Calculated properties

formula & symmetry & system & functional & remark & result \\
\hline
H2* → 2 H* on the (110) facet of IrAl, Al/Ir-terminated and precovered with 11.7 H per nm² & - & supercell area of 1.02 nm² & harmonic transition-state theory on RPBE//rev-vdW-DF2 & - & log10 of the forward rate constant in s⁻¹ at 200 °C -2.1; log10 of the forward rate constant in s⁻¹ at 300 °C -0.1; log10 of the forward rate constant in s⁻¹ at 400 °C 1.3; common logarithm of the rate constant of the back reaction in s⁻¹ per site, at 300 °C and unit coverages -3.4; common logarithm of the reaction probability per surface collision from the gas phase at 300 °C, layer blocking not included -12.4 \\
CHCHCH* → CHCHC* + H* on Al/Cu-terminated θ-CuAl2(101) & - & - & r2SCAN+rVV10//rev-vdW-DF2 & the same calculation in rev-vdW-DF2 missed its lab check; the surface itself rearranges & activation barrier relative to the adsorbed reactant 1.17 eV \\
HfSiO4 & I41/amd & N on O's site next to a vacancy of O, charge +3, atom: O with 1 N at 1.57 Å, 1 Si at 1.72 Å and 1 Hf at 2.16 Å, 1.6 Å from the defect & PBEsol ΔSCF on r2SCAN geometries & such values missed their lab check & O 1s binding energy shift with respect to the pristine bulk 2.90 eV \\
ScAl7N8 & Cm & interstitial Pd, an ordered alloy & HSE06 & a lower state may be missing; not converged with the cell's size; less sure for a partly filled d or f shell; a charge may not be stable; the host's gap may be too narrow; this method missed its lab check & (0/2-) thermodynamic transition level above the valence band edge 5.22 eV; (0/2-) thermodynamic transition level below the conduction band edge 0.12 eV \\
4H-SiC & P63mc & Al atom occupying a Si lattice site next to a vanadium atom occupying a Si lattice site, 4H polytype, charge -1, spin 1/2, on the hexagonal site of Si and the quasi-cubic site of Si, about Cs symmetry, nucleus: C with 3 Si at 1.87 Å and 1 V at 1.97 Å, 1.97 Å from the atom with the most spin, mean of 2 alike & DD-PBE0 on HSE06 geometries & - & isotropic ¹³C hyperfine coupling constant -15.9 MHz; anisotropic ¹³C HFC A_aniso (A∥ = A_iso + 2A_aniso) 0.84 MHz; ∫(ρ↑ − ρ↓) dV over the atom's Voronoi cell -0.008 electrons \\
Si0.5Ge0.5(100)(2×1) with two Cl per dimer (one on each atom) & - & etch step (*Si)GeCl3 → *SiCl + GeCl2(g) (GeCl2 leaving; once the site has reacted with 2 Cl2), at the Ge that starts bonded to Cl at 2.18, Cl at 2.18, Cl at 2.20, Cl at 2.77 and Si at 2.53 Å, whose 2.18 Å bond breaks, whose 2.53 Å bond breaks, 1.22 nm² cell & HSE06-D3(BJ)//r2SCAN+rVV10 & r2SCAN+rVV10 missed its lab check on barriers; a lower path may exist; includes the strain of a crowded layer; one random arrangement of the alloy & reaction barrier 0.42 eV \\
hexagonal GaN & - & point defect Pd_Ga, charge +1, spin 1, about C3v symmetry, nucleus: Ga with 4 N at 1.93 to 1.94 Å, 3.24 Å from the atom with the most spin, mean of 6 alike & HSE06 & - & ⁶⁹Ga quadrupole coupling constant 7.84 MHz; electric field gradient asymmetry parameter 0.60; ∫(ρ↑ − ρ↓) dV over the atom's Voronoi cell 0.005 electrons; net s-electron spin within the atom's projector augmented-wave sphere -0.002 electrons; p contribution to the site's PAW-sphere spin magnetisation -0.001 electrons; integrated d spin density inside the atomic PAW sphere 0.007 electrons \\
B1 MgO & - & point defect Os_Mg, charge +1, spin 1/2, about D4h symmetry, nucleus: O with 6 Mg at 2.07 to 2.11 Å, 4.69 Å from the atom with the most spin, mean of 8 alike & HSE06 & - & Fermi contact hyperfine coupling a_iso of ¹⁷O -0.54 MHz; anisotropic part b of the ¹⁷O hyperfine interaction (A∥ = a_iso + 2b) -0.26 MHz; ¹⁷O quadrupole coupling constant -0.12 MHz; ∫(ρ↑ − ρ↓) dV over the atom's Voronoi cell 0.001 electrons; p contribution to the site's PAW-sphere spin magnetisation 0.001 electrons \\
F-decorated O vacancy near the interface of amorphous HfO2 on amorphous Al2O3 & - & within non-crystalline HfO2, 1.9 Å from interface no. 1 & HISS & one site in one model; the defect moves or rebonds away from this site; a lower structure may be missing; a nearby site is lower; a lower state of another sort isn't counted; not checked against measurements & F binding energy with E_F at the valence band edge of a-HfO2 (free-atom reference, positive = bound) 0.99 eV; fluorine binding energy (positive when bound, relative to the free atom) for a midgap Fermi level in amorphous HfO2 4.17 eV \\
amorphous Zr2Al2O7 & - & one triplet O2 molecule & rev-vdW-DF2 on r2SCAN+rVV10 geometries & not checked against measurements; a learned potential made the glass; the search can miss sites where the gas takes an electron or reacts; for the intact gas, which may also react with the glass; may be too low, as a cell with no path isn't counted; in some cells the gas is partly an ion, which semilocal DFT favours, or some of the gas's spin passes to the glass, or a lower path may be missing & median permeation barrier over 3 cells (highest point on the lowest-barrier path through the glass, relative to the free gas) 4.33 eV; median of E_TS − E_min for diffusion over 3 cells (TS: highest point of the easiest path through the glass, min: lowest-energy site) 3.31 eV \\
bare β-Si3N4(0001) & - & surface Si atom (bonded to H and 3 N; 0.2 Å below the adsorbate-free surface's top heavy atom; Si-N 1.64 to 1.79 Å; one of 2 alike) beside reacted trisilylamine (split into H6NSi3 (on N and Si) and 3 × H (on Si)), coverage 0.67 per nm² & HSE06 ΔSCF on r2SCAN+rVV10 geometries & its lab check passed, but had no case like this; the surface is metastable, as it has a lower form; other products may be lower & binding energy E_b of the silicon 2p3/2 level with respect to the vacuum level of the surface without adsorbates (calibrated to one measured line) 105.85 eV; E_B(Si 2p3/2) − E_B(substrate Si 2p3/2) -0.96 eV \\
O-covered Pt(111) (0.25 ML, fcc sites, 2×2) & - & C atom (in C9H15Pt; bonded to 3 H and Pt; 4.4 Å above the adsorbate-free surface's top heavy atom; one of 2 alike) of the adsorbed product of the step Pt(MeCp)Me3 → C9H15Pt* + H* (Pt(MeCp)Me3 dissociates at a C-H bond of the ring's methyl), areal coverage of 0.94 per square nanometer & RPBE ΔSCF on r2SCAN+rVV10 geometries & not checked against measurements; the program warned about the relaxation's electronic state; the product may have lower forms; a charge-transfer final state, so the main line may lie higher & C 1s binding energy plus the adsorbate-free surface's work function, minus the 1s binding energy of C bonded to 3 H and Pt in gas-phase Pt(MeCp)Me3 0.03 eV \\
rs-AlN with 8.33 cation% Sr and 8.33 cation% Zr & - & unstressed, disorder represented by a single Al40Sr4Zr4N48 quasirandom cell & HSE06 on r2SCAN+rVV10 geometries & not checked against measurements & valence-band maximum relative to that of the wurtzite phase, aligned at the anions 0.02 eV; CBM relative to wurtzite CBM (aligned at the anions) -0.05 eV \\
bare Mo(110) surface & - & band of the Ti-Cl stretch of Cl bonded to Mo and Ti (one mode per cell) at the reacting site before the step TiCl3* → TiCl2* + Cl* (earlier: TiCl4 dissociates at its bond to Cl), 1.1 nm² surface cell & r2SCAN+rVV10 & such values missed their lab check in r2SCAN+rVV10 & wave number (harmonic) 361 cm-1 \\
gallium zinc oxide (amorphous, 1 Ga per 5 Zn) & - & O atom (bonded to 4 Zn; 3.09 Å from the defect) at an O vacancy holding one H (charge +1; as H on metal; the missing O was bonded to 1 Ga and 3 Zn; nearest metals Ga at 1.7 Å, Zn at 2.0 Å, Zn at 2.3 Å, Zn at 2.4 Å and Zn at 3.4 Å) & r²SCAN & such values missed their lab check; a learned potential made the glass; the sign means little, as η is near 1 & ¹⁷O quadrupole coupling C_Q (eQV_zz/h) -1.33 MHz; quadrupolar asymmetry parameter η_Q 1 \\
fluorinated hexagonal (wurtzite) ZnO(10-10) with a surface F density of 11.9 nm⁻² & - & Si atom (in C3H9Si; bonded to 3 C, and to F of the surface) of reacted SiMe3Cl (split into C3H9Si (on F) and Cl (on Zn)), areal coverage of 0.75 per square nanometer & r2SCAN ΔSCF on r2SCAN+rVV10 geometries & not checked against measurements; the surface is metastable, as it has a lower form; other products may be lower & Si 2p3/2 core-level shift with respect to Si bound to 3 C and Cl in gaseous trimethylchlorosilane 0.31 eV; ΔE_IS(Si 2p3/2) relative to Si bonded to 3 C and Cl in gaseous SiMe3Cl 0.92 eV; final-state (screening) part of the Si 2p3/2 shift relative to Si bonded to 3 C and Cl in gaseous SiMe3Cl -0.61 eV \\
gaseous Ir(dmae)2 & - & name: bis(2-dimethylaminoethoxo)iridium & binary-encounter-Bethe (BEB) theory on G0W0 levels//ωB97X-D3(BJ) & not checked against measurements & peak value of the total electron ionisation cross-section Q_ion 42.8 Å²; electron energy at which the ionization cross section peaks 73 eV \\
Hf(HCl)NCl3* dissociation into HfNCl3* and HCl* on the Hf/N-terminated HfN(100) surface & - & - & r2SCAN+rVV10//rev-vdW-DF2 & the same calculation in rev-vdW-DF2 missed its lab check; freeing the products takes more than this barrier; only an estimate, as no saddle converged; a reactant or product has no intact minimum & activation barrier relative to the adsorbed reactant 0.37 eV \\
NH3-assisted H2O2 oxidation of the Si-Si bond of the Si model cluster Si(SiH3)3-SiH3 in aqueous solution & - & 3 more explicit waters, c(etchant) = 1 mol/L, etchant preassembled, oxidation in multiple steps & LC-ωPBE-D3(BJ)/SMD//B3LYP-D4 & this method missed its lab check & reactant-complex free energy at 25 °C, referenced to the free reactants 26.7 kJ/mol; relative Gibbs energy of the intermediate (bond unbroken, 25 °C, separated reactants = 0) 57.7 kJ/mol; TS2 free energy at 25 °C referenced to infinitely separated reactants (Si-O bond making, Si-Si and O-O bond breaking) 98.8 kJ/mol; Gibbs free energy of the product complex relative to the separated reactants at 25 °C -431.6 kJ/mol \\
gaseous HfCl4(NMe3) & - & name: tetrachloro(trimethylamine)hafnium & binary-encounter-Bethe (BEB) theory on G0W0 levels//ωB97X-D3(BJ) & not checked against measurements & peak value of the total electron ionisation cross-section Q_ion 28.9 Å²; electron energy at which the ionization cross section peaks 71 eV \\
A-type La2O3 & - & Si_La–H_i complex, charge 0, Cs symmetry, local vibrational mode: the 4th highest of 7 & r²SCAN & - & kinetic energy distribution (KED) fraction for the Si atom in the defect 0.47; mode kinetic energy fraction on O at 1.65 Å from the defect Si atom (higher value of 2 such neighbors) 0.26; KE(O)/KE(mode) for O at 1.65 Å from defect Si (lower ratio of 2 such atoms) 0.25; vibration angle of the defect's Si atom with respect to the c-axis 90 ° \\
amorphous-phase Ga2O3 & - & Ga atom (bonded to 4 O; 2.97 Å from the defect) at an O vacancy holding one H (charge +1; as H on metal; the missing O was bonded to 3 Ga; nearest metals Ga at 1.6 Å, Ga at 2.8 Å, Ga at 3.0 Å, Ga at 3.1 Å and Ga at 3.3 Å) & LAK on r2SCAN geometries & such values missed their lab check; a learned potential made the glass; the sign means little, as η is near 1 & ⁷¹Ga quadrupolar coupling constant C_Q 16.6 MHz \\
Zn cluster of 3 atoms on the Si(111) surface, each top Si site bearing a single CH3 & - & before reaction with the surface & rev-vdW-DF2 & the same calculation in r2SCAN+rVV10 missed its lab check; may include a change of the surface itself & energy of the heaped or upright form relative to the flat-lying form 0.11 eV \\
the reactant complex of the gas-phase ligand exchange PtH(MeCp)(CH3)2 + BH3 → PtH2(MeCp)(CH3) + BH2CH3 & - & singlet & r2SCAN-D4//ωB97X-D3(BJ) & not checked against measurements & ΔH(298 K) relative to separated reactants -56.8 kJ/mol \\